{"compound": "F-43m InSb(110) on R-3 CaPtF6(01-12)", "method": "r²SCAN+rVV10 with HSE06 band edges", "valence offset (film less substrate) [eV]": 4.01, "conduction offset (film less substrate) [eV]": -0.422}
{"compound": "Sc3TiN4", "space_group": "Cmmm", "method": "r2SCAN", "calculated band gap [eV]": 0.00}
{"compound": "cubic SrPd2(100)/monoclinic InGa3N4(010) [wurtzite (11-20)] interface", "method": "r²SCAN+rVV10", "remark": "this method failed a lab check: work of separation", "work of separation [J/m²]": 2.07}
{"compound": "fcc Cu(111)/olivine-type Ca2GeO4(100) interface", "method": "r²SCAN+rVV10", "shortest distance across [Å]": 2.28, "interface dipole [eV]": 2.73}
{"compound": "amorphous SiO2/HfO2 with an oxide layer of 75% Ti and 25% Ra", "method": "r2SCAN", "remark": "a learned potential made the glass", "threshold shift [V]": -0.481, "added thickness [Å]": 2.78, "energy per cation from its crystalline oxide [eV]": -0.500}
{"compound": "Zn(0001) in contact with tetragonal zirconia-structured ZrO2(101)", "method": "r²SCAN+rVV10", "spacing [Å]": 2.33}
{"compound": "half-Heusler YNiSb(100)/monoclinic TaON(11-1) interface", "method": "r²SCAN+rVV10", "work of separation [J/m²]": 1.65, "shortest distance across [Å]": 1.92, "interface dipole [eV]": -0.714}
{"compound": "tetragonal ZnGa2Se4(100)/tetragonal InGaP2(001) [zincblende (100)] stack", "method": "r²SCAN+rVV10 with HSE06 band edges", "valence offset (film less substrate) [eV]": -0.989, "conduction offset (film less substrate) [eV]": -0.341}
{"compound": "La4Al6O15", "space_group": "C2/c", "method": "r2SCAN", "shear modulus [GPa]": 33, "Young's modulus [GPa]": 87}
{"compound": "P63/mmc Zn(0001) on P4/mmm CoPt(101)", "method": "r²SCAN+rVV10", "work of separation [J/m²]": 3.19, "shortest distance across [Å]": 2.57, "contact potential [eV]": -0.814}
{"compound": "cubic ZnSe(110)/hexagonal CaP(10-10) stack", "method": "r²SCAN+rVV10 with HSE06 band edges", "valence offset (film less substrate) [eV]": -1.69, "conduction offset (film less substrate) [eV]": -0.371}
{"compound": "cubic SrTe(100)/TiO2(112) (I4_1/amd) stack", "method": "r²SCAN+rVV10 with HSE06 band edges", "valence offset (film less substrate) [eV]": 3.07, "conduction offset (film less substrate) [eV]": 1.68}